Calculated properties

an isolated pair of neutral Zn and Ru atoms, lowest electronic state found, spin-unrestricted | scalar-relativistic CCSD(T) (remark: unlike r2SCAN's) | N↑ − N↓ at 0.4 Å separation 0.00